According to SevenNet-0 (machine-learned potential), PbTi2HfS6 (P4/mmm) (remark: doubtful: it relaxed to a cell whose proportions differ from the given one's by over 8%) has a Hill-averaged shear modulus G_H of 16.26 GPa, an E_VRH of 45.72 GPa, an elastic modulus C11 of 143.9 GPa, an elastic modulus C12 of 52.14 GPa, an elastic modulus C13 of 57.49 GPa and an elastic modulus C33 of 111.4 GPa.
According to SevenNet-l3i5 (machine-learned potential), InGa2SbN4 (P-42m) has a Hill-averaged shear modulus G_H of 34.19 GPa, an E_VRH of 95.09 GPa, an elastic modulus C11 of 190.3 GPa, an elastic modulus C12 of 113.5 GPa, an elastic modulus C13 of 123.4 GPa and an elastic modulus C33 of 203.2 GPa.
At the DFT-PBEsol level, Cs3Bi (Fm-3m) (cell parameters taken from Rb3Bi) shows a Hill-averaged shear modulus G_H of 6.58 GPa, an E_VRH of 17.36 GPa, an elastic modulus C11 of 18.46 GPa, an elastic modulus C12 of 14.74 GPa and an elastic modulus C44 of 14.22 GPa.
At the DFT-PBE level, ZrSiN2O (Cc) shows a Hill-averaged shear modulus G_H of 47.96 GPa, an E_VRH of 127.7 GPa, a ν_VRH of 0.331, a longitudinal wave velocity of the polycrystalline aggregate of 7.402 km/s, a polycrystalline transverse sound velocity of 3.720 km/s and a Θ_D (elastic) of 496.6 K.
At the rigid-ion Morse (force field) level, Mn2SiO4 (Fd-3m) (remark: not the ground state) shows a Hill-averaged shear modulus G_H of 80.71 GPa, an E_VRH of 205.5 GPa, an elastic modulus C11 of 260.7 GPa, an elastic modulus C12 of 96.16 GPa, an elastic modulus C44 of 79.68 GPa and a ν_VRH of 0.273. Experiment gives Mn2SiO4 (Pnma) a shear modulus of 54.5 GPa (300 K, isotropic average). Experiment gives Mn2SiO4 (olivine, Pnma) a Poisson's ratio of 0.314 (single crystal, 298 K, Hill average of single-crystal constants, resonance).
At the DFT-PBE level, TaNbP2 (Imm2) shows a Hill-averaged shear modulus G_H of 112.6 GPa, an E_VRH of 283.8 GPa, a ν_VRH of 0.260, a longitudinal wave velocity of the polycrystalline aggregate of 6.306 km/s, a polycrystalline transverse sound velocity of 3.590 km/s and a Θ_D (elastic) of 471.9 K.
At the rigid-ion Morse (force field) level, CaSrSn2O6 (P4/mmm) shows a Hill-averaged shear modulus G_H of 92.54 GPa, an E_VRH of 232.0 GPa, an elastic modulus C11 of 299.9 GPa, an elastic modulus C12 of 86.69 GPa, an elastic modulus C13 of 84.96 GPa and an elastic modulus C33 of 300.6 GPa.
At the DFT-PBE level, In3P2Sb (P3m1) (remark: doubtful) shows a Hill-averaged shear modulus G_H of 21.48 GPa, an E_VRH of 56.27 GPa, an elastic modulus C11 of 78.72 GPa, an elastic modulus C12 of 39.71 GPa, an elastic modulus C13 of 27.16 GPa and an elastic modulus C33 of 98.24 GPa.
According to SevenNet-l3i5+D3(BJ) (machine-learned potential), In4TeSe2S (P3m1) has a Hill-averaged shear modulus G_H of 9.89 GPa, an E_VRH of 26.32 GPa, an elastic modulus C11 of 53.38 GPa, an elastic modulus C12 of 26.81 GPa, an elastic modulus C13 of 14.43 GPa and an elastic modulus C33 of 29.97 GPa.
According to MACE-MPA-0 (machine-learned potential), MgPbAl4O8 (F-43m) (cell parameters taken from MgCdAl4O8) has a Hill-averaged shear modulus G_H of 45.38 GPa, an E_VRH of 127.0 GPa, an elastic modulus C11 of 264.1 GPa, an elastic modulus C12 of 181.9 GPa, an elastic modulus C44 of 48.48 GPa and a ν_VRH of 0.399.
At the MACE-MPA-0 (machine-learned potential) level, Al2NP (P3m1) shows a Hill-averaged shear modulus G_H of 54.36 GPa, an E_VRH of 141.4 GPa, an elastic modulus C11 of 175.1 GPa, an elastic modulus C12 of 84.07 GPa, an elastic modulus C13 of 74.48 GPa and an elastic modulus C33 of 255.9 GPa.
According to AM05, Rb3K3Ag2O2 (P-4m2) has a Hill-averaged shear modulus G_H of 11.12 GPa, an E_VRH of 27.55 GPa, an elastic modulus C11 of 36.49 GPa, an elastic modulus C12 of 7.87 GPa and an elastic modulus C13 of 8.37 GPa.
According to DFT-PBEsol, MgZnO2 (Pmc2_1) (cell parameters taken from CdZnO2) has a Hill-averaged shear modulus G_H of 47.81 GPa, an E_VRH of 114.4 GPa, a ν_VRH of 0.197, a longitudinal wave velocity of the polycrystalline aggregate of 5.902 km/s and a polycrystalline transverse sound velocity of 3.627 km/s.
At the SevenNet-0 (machine-learned potential) level, Ni (Fm-3m) shows a Hill-averaged shear modulus G_H of 83.34 GPa, an E_VRH of 222.6 GPa, an elastic modulus C11 of 292.3 GPa, an elastic modulus C12 of 191.7 GPa and an elastic modulus C44 of 116.9 GPa. Experimentally, it has a shear modulus of 76 GPa (fcc), a Young's modulus of 214 GPa (cold drawn), a C11 of 247 GPa (fcc), a C12 of 154.9 GPa (fcc, 298 K) and a C44 of 124.7 GPa (single crystal, 293 K, adiabatic).
According to MACE-MPA-0+D3(BJ) (machine-learned potential), ZnSiN2 (R3m) has a Hill-averaged shear modulus G_H of 89.32 GPa, an E_VRH of 229.6 GPa, an elastic modulus C11 of 314.5 GPa, an elastic modulus C12 of 113.7 GPa, an elastic modulus C13 of 87.64 GPa and an elastic modulus C33 of 401.0 GPa.
According to PET-OMAD-S (machine-learned potential), MgAl2 (Fd-3m) has a Hill-averaged shear modulus G_H of 15.56 GPa, an E_VRH of 43.16 GPa, an elastic modulus C11 of 79.08 GPa, an elastic modulus C12 of 56.28 GPa, an elastic modulus C44 of 19.16 GPa and a ν_VRH of 0.387.